{"compound": "CeScNi2Ge2", "space_group": "P-3m1", "method": "r2SCAN", "Ni 3d electron count per atom (filled states)": 8.9, "occupied Ni 3d band center relative to the Fermi level [eV]": -1.91, "Ge 4s electron count per atom (filled states)": 1.4, "occupied Ge 4s band center relative to the Fermi level [eV]": -8.90, "Ge 4p electron count per atom (filled states)": 3.2, "occupied Ge 4p band center relative to the Fermi level [eV]": -2.78}
{"compound": "TiCu9In2", "space_group": "R-3m", "method": "r2SCAN", "In 5p electron count per atom (filled states)": 2.6, "occupied In 5p band center relative to the Fermi level [eV]": -3.84}